r²SCAN run on CaF6MgRb2 (P4/mbm) finished: self-trapped hole (STH) binding energy = 1.89 eV, ε_STH − ε_VBM = 4.90 eV, hole polaron hopping barrier = 0.25 eV
r²SCAN run on monoclinic O3Pm2 (remark: 4f levels left out) finished: theoretical energy band gap = 4.2 eV